First-principles data

the aqueous cleavage of the Si-O bond of SiF3-OAl(OH)2(H2O) (a cluster model of a silicate of Al) by HF with H3O⁺, 3 further explicit waters, etchant at 1 mol/L, its parts already together, associative path | r²SCAN-D4/SMD//B3LYP-D4 (remark: this method missed its lab check; includes the metal's uptake of water; the metal may hold too few waters; forms with a further bridge, which can be much lower, were left out) | ΔG(separated reactants → reactant complex) at 25 °C -67.9 kJ mol⁻¹ | Gibbs free energy of the first transition state (Si-F bond formation) relative to the separated reactants at 25 °C -46.9 kJ mol⁻¹ | ΔG for forming the first intermediate, an adduct, from the separate reactants at 25 °C -66.7 kJ mol⁻¹ | free energy at 25 °C of the second activated complex (2 hydrogen transfers) relative to the sum of the individual reactant free energies -39.3 kJ mol⁻¹ | G(INT2, adduct) − G(separated reactants) at 25 °C -44.7 kJ mol⁻¹ | ΔG(TS3, Si–O formation) vs. separated reactants at 25 °C -31.3 kJ mol⁻¹
Ge-Ge bond-breaking attack of OH⁻(aq) on the GeH2(GeH3)-GeH3 cluster model of germanium, reactants plus 2 explicit H2O, etchant conc. 1 M, direct non-adduct route | ωB97M-V/C-PCM//B3LYP-D4 (remark: this method missed its lab check) | ΔG(separated reactants → reactant complex) at 25 °C 38.4 kJ mol⁻¹ | Gibbs free energy change from the separated reactants to the bond-cleaved intermediate bearing a new group on the central atom at 25 °C 57.0 kJ mol⁻¹ | Gibbs free energy change from the isolated reactants to the second transition state (hydrogen transfer) at 25 °C 81.0 kJ mol⁻¹ | G(product complex) − G(separated reactants) at 25 °C 39.9 kJ mol⁻¹
hydrolytic Si–N scission mediated by aqueous H2SO4 in a Si(NH2)2F-NHSiH3 cluster representing silicon nitride, associative mechanism, 3 additional explicit waters, preformed etchant complex at 1 mol/L | ωB97M-V/C-PCM//B3LYP-D4 (remark: this method missed its lab check) | ΔG(separated reactants → reactant complex) at 25 °C -14.1 kJ mol⁻¹ | Gibbs free energy of the first transition state (Si-O bond formation) relative to the separated reactants at 25 °C 2.8 kJ mol⁻¹
Si–O bond cleavage in SiF3-OSiH3 (SiO2 cluster model) by acetic acid in aqueous solution, 3 additional explicit water molecules, 1 M etchant, associative mechanism | ωB97M-V/C-PCM//B3LYP-D4 (remark: this method missed its lab check) | ΔG(separated reactants → reactant complex) at 25 °C 29.8 kJ mol⁻¹ | Gibbs free energy of the first transition state (Si-O bond formation) relative to the separated reactants at 25 °C 46.4 kJ mol⁻¹ | ΔG for forming the first intermediate, an adduct, from the separate reactants at 25 °C 25.3 kJ mol⁻¹ | Gibbs energy at 25 °C of the second transition state, where the silicon–oxygen bond forms, referenced to infinitely separated reactants 41.3 kJ mol⁻¹ | G(INT2, adduct) − G(separated reactants) at 25 °C 23.0 kJ mol⁻¹ | ΔG(separated reactants → TS3) at 25 °C with 2 H transfers in TS3 48.7 kJ mol⁻¹
the aqueous oxidation of the Si-C bond of Si(OH)2F-CH2SiH3 (a cluster model of SiC or SiCO) by H2O2, 3 further explicit waters, etchant at 1 mol/L, multistep oxidation | LC-ωPBE-D3(BJ)/SMD//B3LYP-D4 (remark: this method missed its lab check) | ΔG(separated reactants → reactant complex) at 25 °C 25.1 kJ mol⁻¹ | Gibbs free energy of the intermediate (adduct) relative to the separated reactants at 25 °C 69.0 kJ mol⁻¹ | free energy of the second transition state with respect to the isolated reactants, C–O bond making, Si–C bond breaking, O–O bond breaking and H transfer, 25 °C 167.9 kJ mol⁻¹ | G(product complex) − G(separated reactants) at 25 °C -289.5 kJ mol⁻¹
the aqueous cleavage of the Ga-O bond of Ga(OH)F(H2O)-OGa(OH)2(H2O) (a cluster model of Ga2O3) by acid hydrolysis with H3O⁺, 3 further explicit waters, etchant at 1 mol/L, hydrolysis | LC-ωPBE-D3(BJ)/SMD//B3LYP-D4 (remark: this method missed its lab check; includes the metal's uptake of water; the metal may hold too few waters; forms with a further bridge, which can be much lower, were left out) | ΔG(separated reactants → reactant complex) at 25 °C -26.1 kJ mol⁻¹ | ΔG‡ (Ga–O cleavage, 25 °C, vs. separated reactants) 25.4 kJ mol⁻¹ | G(product complex) − G(separated reactants) at 25 °C -16.5 kJ mol⁻¹
Si-Si cleavage by OH⁻(aq) in silicon modeled as the SiH3-SiH3 cluster, no additional explicit waters, 1 M etchant, associative pathway | r²SCAN-D4/SMD//B3LYP-D4 (remark: this method missed its lab check; with so few waters the separated reactants lie too high, so the etchant seems too reactive) | ΔG(separated reactants → reactant complex) at 25 °C 13.2 kJ mol⁻¹ | ΔG for forming the first intermediate, an adduct, from the separate reactants at 25 °C -21.8 kJ mol⁻¹ | G(INT2) − G(separated reactants) at 25 °C (bond broken, new group on the center) -36.9 kJ mol⁻¹ | free energy of the H-transfer transition state TS3 relative to the isolated reactants at 25 °C -38.4 kJ mol⁻¹ | G(product complex) − G(separated reactants) at 25 °C -98.8 kJ mol⁻¹
the aqueous cleavage of the Si-H bond of Si(CH3)3-H (a cluster model of hydrogen-rich SiC or SiCO) by HF2⁻, 3 further explicit waters, etchant at 1 mol/L, direct path with no adduct | r²SCAN-D4/SMD//B3LYP-D4 (remark: this method missed its lab check) | ΔG(separated reactants → reactant complex) at 25 °C 24.0 kJ mol⁻¹ | free energy barrier measured from the isolated reactants at 25 °C for forming Si–F and breaking Si–H with H transfer 88.3 kJ mol⁻¹ | G(product complex) − G(separated reactants) at 25 °C -58.7 kJ mol⁻¹
reaction GeH2(GeH3)-GeH3 + H2O (Ge-Ge cleavage, aqueous, Ge cluster model), in water alone, 1 additional explicit solvent water, direct route with no adduct | LC-ωPBE-D3(BJ)/SMD//B3LYP-D4 (remark: this method missed its lab check) | ΔG(separated reactants → reactant complex) at 25 °C 18.6 kJ mol⁻¹ | free energy of the activated complex relative to the isolated reactants, Ge-O bond forming as the Ge-Ge bond breaks with H transfer, 25 °C 209.0 kJ mol⁻¹ | G(product complex) − G(separated reactants) at 25 °C 38.5 kJ mol⁻¹
Si–Ge bond-breaking reaction in the etching of SiGe by aqueous HF2⁻ with NH4⁺, modeled by the SiH3-GeH3 cluster, associative mechanism, 3 additional explicit waters, preformed etchant complex at 1 mol/L | r²SCAN-D4/SMD//B3LYP-D4 (remark: this method missed its lab check) | ΔG(separated reactants → reactant complex) at 25 °C 28.5 kJ mol⁻¹ | first transition-state Gibbs energy referenced to infinitely separated reactants (silicon–fluorine bond formation and 2 hydrogen transfers, 25 °C) 68.5 kJ mol⁻¹ | ΔG for forming the first intermediate, an adduct, from the separate reactants at 25 °C 57.4 kJ mol⁻¹ | G(INT2) − G(separated reactants) at 25 °C (bond broken, new group on the center) 78.6 kJ mol⁻¹ | free energy of the H-transfer transition state TS3 relative to the isolated reactants at 25 °C 69.5 kJ mol⁻¹ | G(product complex) − G(separated reactants) at 25 °C -48.8 kJ mol⁻¹
F⁻-mediated splitting of SiH2(GeH3)-GeH3 (SiGe model cluster) at its Si–Ge bond under aqueous conditions, 6 additional explicit water molecules, 1 M etchant, associative mechanism | PBE0-D3(BJ)/SMD//B3LYP-D4 (remark: this method missed its lab check) | ΔG(separated reactants → reactant complex) at 25 °C 14.8 kJ mol⁻¹ | Gibbs free energy of the first transition state (Si-F bond formation) relative to the separated reactants at 25 °C 51.6 kJ mol⁻¹ | ΔG for forming the first intermediate, an adduct, from the separate reactants at 25 °C 45.4 kJ mol⁻¹ | G(INT2) − G(separated reactants) at 25 °C (bond broken, new group on the center) 80.0 kJ mol⁻¹ | Gibbs energy at 25 °C of the third reaction intermediate (bond broken, new group bonded to the center) minus that of the separated reactants 74.0 kJ mol⁻¹ | ΔG‡ of TS4 (H transfer) measured from the separated reactants at 25 °C 84.8 kJ mol⁻¹
wet-etch step in which aqueous H2PO4⁻ breaks the Ta-O bond of the Ta2O5 cluster model TaO(OH)2-OTaO(OH)2, with 3 extra explicit water molecules and 1 M etchant, route where the new group first attaches to the metal | PBE0-D3(BJ)/SMD//B3LYP-D4 (remark: this method missed its lab check; includes the metal's uptake of water; the metal may hold too few waters; forms with a further bridge, which can be much lower, were left out) | ΔG(separated reactants → reactant complex) at 25 °C -67.4 kJ mol⁻¹ | Gibbs free energy of the first transition state (Ta-O bond formation) relative to the separated reactants at 25 °C -50.4 kJ mol⁻¹ | ΔG for forming the first intermediate, with the bond unbroken and a new non-water ligand on the metal, from the separate reactants at 25 °C -94.0 kJ mol⁻¹ | Gibbs free energy change from the isolated reactants to the second transition state (hydrogen transfer) at 25 °C -75.9 kJ mol⁻¹ | Gibbs free energy of the second intermediate (bond intact, new non-water ligand on the metal) relative to the separated reactants at 25 °C -78.4 kJ mol⁻¹ | relative Gibbs energy of TS3 (Ta-O scission, 25 °C, separated reactants = 0) -47.9 kJ mol⁻¹
hydrolysis of the Si–Ge bond in the SiGe cluster model SiH2(GeH3)-GeH3 by H2O in aqueous solution, 6 additional explicit water molecules, pure water, associative mechanism | LC-ωPBE-D3(BJ)/SMD//B3LYP-D4 (remark: this method missed its lab check) | ΔG(separated reactants → reactant complex) at 25 °C 19.4 kJ mol⁻¹ | ΔG for forming the first intermediate, an adduct, from the separate reactants at 25 °C 98.9 kJ mol⁻¹ | free energy of the second transition state (Si–Ge bond breaking) relative to the isolated reactants at 25 °C 115.4 kJ mol⁻¹ | G(INT2) − G(separated reactants) at 25 °C (bond broken, new group on the center) 108.1 kJ mol⁻¹ | G(product complex) − G(separated reactants) at 25 °C -27.8 kJ mol⁻¹
Si–O bond scission in Si(OH)3-OSi(OH)3, a molecular model of SiO2, via acidic hydrolysis with H3O⁺ in water, 6 additional explicit water molecules, 1 M etchant, associative mechanism | ωB97M-V/SMD//B3LYP-D4 (remark: this method missed its lab check; probably too high, as the hydronium must stay beside the bond) | ΔG(separated reactants → reactant complex) at 25 °C 10.1 kJ mol⁻¹ | Gibbs free energy of the intermediate (adduct) relative to the separated reactants at 25 °C 55.4 kJ mol⁻¹ | Gibbs free energy of TS2 (Si–O bond cleavage with 2 H transfers) relative to the separated reactants at 25 °C 75.9 kJ mol⁻¹ | G(product complex) − G(separated reactants) at 25 °C 29.6 kJ mol⁻¹
hydrolysis of the Sc–N bond in the ScN cluster model ScCl2(H2O)-NHSc(OH)2(H2O) by H2O in aqueous solution, hydrolyzed in pure water, 3 more waters included explicitly | ωB97M-V/C-PCM//B3LYP-D4 (remark: this method missed its lab check; includes the metal's uptake of water; the metal may hold too few waters; forms with a further bridge, which can be much lower, were left out) | ΔG(separated reactants → reactant complex) at 25 °C -139.0 kJ mol⁻¹ | Gibbs free energy of the TS relative to separated reactants, Sc-N cleavage with H transfer, at 25 °C -65.8 kJ mol⁻¹ | G(product complex) − G(separated reactants) at 25 °C -192.5 kJ mol⁻¹
aqueous cleavage of the Si-N bond of Si(OSi(OH)3)(OH)2-NHSiH3 (a cluster model of nitride with silica on it) by two HF, associative mechanism, 3 additional explicit waters, preformed etchant complex at 1 mol/L | ωB97M-V/SMD//B3LYP-D4 (remark: this method missed its lab check) | ΔG(separated reactants → reactant complex) at 25 °C 26.4 kJ mol⁻¹ | Gibbs free energy difference ΔG at 25 °C of transition state 1 (Si-F formation accompanied by H transfer) with respect to the sum of the isolated reactants 29.8 kJ mol⁻¹ | Gibbs free energy of the intermediate (adduct) relative to the separated reactants at 25 °C -15.4 kJ mol⁻¹ | free energy of the second transition state (Si–N bond breaking) relative to the isolated reactants at 25 °C -9.6 kJ mol⁻¹ | G(product complex) − G(separated reactants) at 25 °C -50.8 kJ mol⁻¹
breaking of the Ga-N bond in a cluster model of GaN, Ga(OH)2(H2O)-NH2, on reaction with H3PO4 in the aqueous phase, with 3 extra explicit water molecules and 1 M etchant, route where the new group first attaches to the metal | LC-ωPBE-D3(BJ)/SMD//B3LYP-D4 (remark: this method missed its lab check; includes the metal's uptake of water; the metal may hold too few waters) | ΔG(separated reactants → reactant complex) at 25 °C -1.7 kJ mol⁻¹ | Gibbs free energy of the first transition state (Ga-O bond formation) relative to the separated reactants at 25 °C 13.7 kJ mol⁻¹
aqueous reaction Si(OH)3-NHSi(OH)3 + H2F3⁻ (Si–N scission, SiN_x cluster model), 3 additional explicit water molecules, 1 M etchant, associative mechanism | ωB97M-V/C-PCM//B3LYP-D4 (remark: this method missed its lab check) | ΔG(separated reactants → reactant complex) at 25 °C 11.0 kJ mol⁻¹ | Gibbs free energy difference ΔG at 25 °C of transition state 1 (Si-F formation accompanied by H transfer) with respect to the sum of the isolated reactants 40.6 kJ mol⁻¹ | Gibbs free energy of the intermediate (adduct) relative to the separated reactants at 25 °C -0.9 kJ mol⁻¹ | ΔG(separated reactants → TS2) for Si–N bond cleavage with transfer of hydrogen at 25 °C 9.4 kJ mol⁻¹ | G(product complex) − G(separated reactants) at 25 °C -49.8 kJ mol⁻¹
the aqueous cleavage of the Si-N bond of SiF3-NHCH3 (a cluster model of SiCN) by water, 3 further explicit waters, in pure water, associative path | LC-ωPBE-D3(BJ)/SMD//B3LYP-D4 (remark: this method missed its lab check) | ΔG(separated reactants → reactant complex) at 25 °C 26.3 kJ mol⁻¹ | ΔG for forming the first intermediate, an adduct, from the separate reactants at 25 °C 8.4 kJ mol⁻¹ | G(INT2, adduct) − G(separated reactants) at 25 °C 14.7 kJ mol⁻¹ | G_rel of the 3rd intermediate (adduct, T = 25 °C, zero at isolated reactants) -57.4 kJ mol⁻¹ | Gibbs free energy of the fourth transition state (Si-N bond cleavage) relative to the separated reactants at 25 °C -3.1 kJ mol⁻¹ | G(product complex) − G(separated reactants) at 25 °C -96.1 kJ mol⁻¹
Si-Ge bond breaking by H2O, with assistance from H3PO4, in the water-solvated Si(OH)3-GeH3 cluster model of SiGe, 3 additional explicit water molecules, 1 M etchant, associative mechanism | LC-ωPBE-D3(BJ)/SMD//B3LYP-D4 (remark: this method missed its lab check) | ΔG(separated reactants → reactant complex) at 25 °C 15.6 kJ mol⁻¹ | Gibbs free energy of the first transition state (Si-O bond formation) relative to the separated reactants at 25 °C 69.9 kJ mol⁻¹ | ΔG for forming the first intermediate, an adduct, from the separate reactants at 25 °C 68.1 kJ mol⁻¹ | ΔG(separated reactants → TS2) for Si–Ge bond cleavage with transfer of hydrogen at 25 °C 102.3 kJ mol⁻¹ | G(INT2) − G(separated reactants) at 25 °C (bond broken, new group on the center) 83.5 kJ mol⁻¹ | ΔG(separated reactants → TS3) at 25 °C with 2 H transfers in TS3 77.2 kJ mol⁻¹
Si-O scission by HF2⁻(aq) in SiF3-OZr(OH)3 (Zr silicate cluster), 3 additional explicit water molecules, 1 M etchant, associative mechanism | PBE0-D3(BJ)/SMD//B3LYP-D4 (remark: this method missed its lab check; includes the metal's uptake of water; the metal may hold too few waters; forms with a further bridge, which can be much lower, were left out) | ΔG(separated reactants → reactant complex) at 25 °C -24.6 kJ mol⁻¹ | Gibbs free energy of the first transition state (Si-F bond formation) relative to the separated reactants at 25 °C -14.7 kJ mol⁻¹ | ΔG for forming the first intermediate, an adduct, from the separate reactants at 25 °C -50.1 kJ mol⁻¹ | Gibbs free energy change from the isolated reactants to the second transition state (hydrogen transfer) at 25 °C -21.5 kJ mol⁻¹ | G(INT2, adduct) − G(separated reactants) at 25 °C -32.4 kJ mol⁻¹ | ΔG(TS3, Si–F formation) vs. separated reactants at 25 °C -10.1 kJ mol⁻¹
hydrolysis of the Si–O bond of Si(CH3)(OH)2-OSiH3 (a low-k organosilicate cluster model) in aqueous solution, no additional explicit waters, 1 M etchant, associative pathway | ωB97M-V/C-PCM//B3LYP-D4 (remark: this method missed its lab check) | ΔG(separated reactants → reactant complex) at 25 °C 8.8 kJ mol⁻¹ | Gibbs free energy of the first transition state (Si-O bond formation) relative to the separated reactants at 25 °C 124.2 kJ mol⁻¹ | Gibbs free energy of the intermediate (adduct) relative to the separated reactants at 25 °C 120.1 kJ mol⁻¹ | ΔG(separated reactants → TS2) for Si–O bond cleavage with transfer of hydrogen at 25 °C 152.3 kJ mol⁻¹ | G(product complex) − G(separated reactants) at 25 °C 29.0 kJ mol⁻¹
NH3-promoted aqueous hydrolysis of the Si-O bond at Si(OH)2-O in the SiO2 ring model Si(OH)2O(SiH2O)3, 3 additional explicit water molecules, 1 M etchant, associative mechanism | PBE0-D3(BJ)/SMD//B3LYP-D4 (remark: this method missed its lab check) | ΔG(separated reactants → reactant complex) at 25 °C 3.3 kJ mol⁻¹ | Gibbs free energy difference ΔG at 25 °C of transition state 1 (Si-O formation accompanied by H transfer) with respect to the sum of the isolated reactants 50.3 kJ mol⁻¹ | Gibbs free energy of the intermediate (adduct) relative to the separated reactants at 25 °C 39.8 kJ mol⁻¹ | free energy of the second transition state (Si–O bond breaking) relative to the isolated reactants at 25 °C 63.4 kJ mol⁻¹ | G(product complex) − G(separated reactants) at 25 °C 2.2 kJ mol⁻¹
aqueous-phase rupture of the Si-H bond of the Si model Si(SiH3)2(OH)-H by HF accompanied by H3O⁺, associative mechanism, 3 additional explicit waters, preformed etchant complex at 1 mol/L | PBE0-D3(BJ)/SMD//B3LYP-D4 (remark: this method missed its lab check) | ΔG(separated reactants → reactant complex) at 25 °C 23.0 kJ mol⁻¹ | first transition-state Gibbs energy referenced to infinitely separated reactants (silicon–fluorine bond formation and 2 hydrogen transfers, 25 °C) 47.0 kJ mol⁻¹ | Gibbs free energy of the intermediate (adduct) relative to the separated reactants at 25 °C 25.9 kJ mol⁻¹ | ΔG‡ of TS2 measured from the separated reactants at 25 °C (Si–H scission and 2 H transfers) 64.4 kJ mol⁻¹ | G(product complex) − G(separated reactants) at 25 °C -57.7 kJ mol⁻¹